DFT results

* Al4Nb3C6 in R-3m, rhombohedral: DFT (PBEsol) near-Fermi-level density of states (DOS, window half-width ≈ 0.4 eV) 0.260 states/eV per atom
* Nb3WO8 in Cmmm, at 12 GPa: DFT (PBEsol) near-Fermi-level density of states (DOS, window half-width ≈ 0.4 eV) 0.439 states/eV per atom
* Fe3PtNi8 in Pmmm, orthorhombic: DFT (PBEsol) near-Fermi-level density of states (DOS, window half-width ≈ 0.4 eV) 0.904 states/eV per atom, spin polarisation in the vicinity of the Fermi level -55.44 %, maximum spin magnetic moment on a single atom 2.895 μB
* SnPt3SSe7 in P3m1, trigonal, under biaxial strain of +2.4% in the (0001) plane: PBE+D3(BJ) near-Fermi-level density of states (DOS, window half-width ≈ 0.4 eV) 0.238 states/eV per atom, E_strain 11.85 meV per atom, average in-plane stress (σ_xx + σ_yy)/2 (tensile > 0) 3.727 GPa
* Ir2NiAg2Cu7 in Pmm2, orthorhombic: PW91 near-Fermi-level density of states (DOS, window half-width ≈ 0.4 eV) 0.656 states/eV per atom
* TaNb2Mo3Co7 in R3m, rhombohedral: r2SCAN meta-GGA near-Fermi-level density of states (DOS, window half-width ≈ 0.4 eV) 0.998 states/eV per atom, spin polarisation in the vicinity of the Fermi level -20.83 %, maximum spin magnetic moment on a single atom 1.913 μB
* cubic Fe3O4, under biaxial strain of -2.4% in the (001) plane: DFT (PBE) (remark: not the ground state; doubtful) near-Fermi-level density of states (DOS, window half-width ≈ 0.4 eV) 1.055 states/eV per atom, E_strain 4.581 meV per atom
* W3Mo5N8 in C2/m: r2SCAN meta-GGA (remark: doubtful: the cells may differ in a second way, such as a distortion that only some of them made, so their differences needn't come from the stated change) near-Fermi-level density of states (DOS, window half-width ≈ 0.4 eV) 0.418 states/eV per atom, energy difference ΔE with respect to the Cm ordered configuration 29.02 meV per atom
* Mg3FeB8 in Cmmm, orthorhombic: r2SCAN meta-GGA near-Fermi-level density of states (DOS, window half-width ≈ 0.4 eV) 0.266 states/eV per atom, spin polarisation in the vicinity of the Fermi level -12.79 %, maximum spin magnetic moment on a single atom 2.962 μB
* Hf2Zr5CN6 in Cm, monoclinic: DFT (PBEsol) near-Fermi-level density of states (DOS, window half-width ≈ 0.4 eV) 0.293 states/eV per atom
* SrY2CoO5 in Immm, orthorhombic, AFM, alternating (001) planes: DFT (PBEsol) near-Fermi-level density of states (DOS, window half-width ≈ 0.4 eV) 0.174 states/eV per atom, maximum spin magnetic moment on a single atom 1.704 μB, E − E(FM start) -7.26 meV per Co atom
* MnTe2 in Pa-3: rev-vdW-DF2 near-Fermi-level density of states (DOS, window half-width ≈ 0.4 eV) 0.807 states/eV per atom, spin polarisation in the vicinity of the Fermi level -29.68 %, maximum spin magnetic moment on a single atom 3.288 μB; vs experiment: ordered moment 5 μB (pyrite, for Mn)
* Ti in P6/mmm, hexagonal: DFT (PBEsol) near-Fermi-level density of states (DOS, window half-width ≈ 0.4 eV) 1.121 states/eV per atom
* HfNbSi2C4 in P3m1, trigonal: DFT (PBEsol) near-Fermi-level density of states (DOS, window half-width ≈ 0.4 eV) 0.266 states/eV per atom
* Bi2Sr2MgCu2O8 in I4/mmm, tetragonal, at 6 gigapascals: PBE+D3(BJ) (remark: doubtful) near-Fermi-level density of states (DOS, window half-width ≈ 0.4 eV) 0.161 states/eV per atom
* TiMo3Se8 in Imm2, orthorhombic: rev-vdW-DF2 near-Fermi-level density of states (DOS, window half-width ≈ 0.4 eV) 0.391 states/eV per atom
* NbSiC2 in Ima2, orthorhombic: SCAN near-Fermi-level density of states (DOS, window half-width ≈ 0.4 eV) 0.374 states/eV per atom
* NiSi in Pnma, orthorhombic, keeping the PtSi lattice: revTPSS near-Fermi-level density of states (DOS, window half-width ≈ 0.4 eV) 0.399 states/eV per atom
* ordered Sn1.5Ge0.5C in P3m1, trigonal: DFT-LDA near-Fermi-level density of states (DOS, window half-width ≈ 0.4 eV) 0.169 states/eV per atom
* Sr2Cu3InO7 in Pmmm: PBEsol+D3(BJ)+U near-Fermi-level density of states (DOS, window half-width ≈ 0.4 eV) 0.264 states/eV per atom
* Ta2Ru2Ni3Si8 in R3m, rhombohedral, under biaxial strain of +1% in the (0001) plane: DFT (PBEsol) near-Fermi-level density of states (DOS, window half-width ≈ 0.4 eV) 0.481 states/eV per atom, E_strain 1.608 meV per atom, average in-plane stress (σ_xx + σ_yy)/2 (tensile > 0) 1.755 GPa
* RhCu in Cm, monoclinic: DFT-LDA near-Fermi-level density of states (DOS, window half-width ≈ 0.4 eV) 1.069 states/eV per atom
* MoReSn2S8 in Pmm2, orthorhombic, +1% axial strain in the [001] direction: LAK near-Fermi-level density of states (DOS, window half-width ≈ 0.4 eV) 0.258 states/eV per atom
* CuMnV2Se7 in C2, monoclinic, keeping the CuMnV2S7 lattice: DFT (PBEsol) near-Fermi-level density of states (DOS, window half-width ≈ 0.4 eV) 0.622 states/eV per atom, spin polarisation in the vicinity of the Fermi level 6.52 %, maximum spin magnetic moment on a single atom 2.839 μB
* Hf3Co2Si3 in Cmcm, orthorhombic, under biaxial strain of +1% in the (001) plane: DFT (PBE) near-Fermi-level density of states (DOS, window half-width ≈ 0.4 eV) 0.717 states/eV per atom, E_strain 3.196 meV per atom, average in-plane stress (σ_xx + σ_yy)/2 (tensile > 0) 3.422 GPa
* CdCuSSe in R3m, rhombohedral, keeping the CdMnSSe lattice: r2SCAN meta-GGA near-Fermi-level density of states (DOS, window half-width ≈ 0.4 eV) 0.595 states/eV per atom
* Pb2Si4C3Ge3 in P3m1, trigonal, keeping the Sn2Si4C3Ge3 lattice: DFT-LDA near-Fermi-level density of states (DOS, window half-width ≈ 0.4 eV) 0.259 states/eV per atom
* luberoite (Pt5Se4), under biaxial strain of -1.5% in the (001) plane: GFN1-xTB (tight binding) near-Fermi-level density of states (DOS, window half-width ≈ 0.4 eV) 0.408 states/eV per atom, E_strain 4.484 meV per atom, average in-plane stress (σ_xx + σ_yy)/2 (tensile > 0) -2.709 GPa
* TiRe3S4Te4 in R3m, rhombohedral: DFT (PBEsol) near-Fermi-level density of states (DOS, window half-width ≈ 0.4 eV) 0.489 states/eV per atom
* GaIn2P3 in Cmcm: vdW-DF-C09 near-Fermi-level density of states (DOS, window half-width ≈ 0.4 eV) 0.413 states/eV per atom
* NbWMo2Se8 in Imm2, orthorhombic: GFN1-xTB (tight binding) near-Fermi-level density of states (DOS, window half-width ≈ 0.4 eV) 0.304 states/eV per atom
* ordered Zr0.125Hf0.875Si in Pmmm, orthorhombic, at 4 gigapascals: r2SCAN meta-GGA near-Fermi-level density of states (DOS, window half-width ≈ 0.4 eV) 0.455 states/eV per atom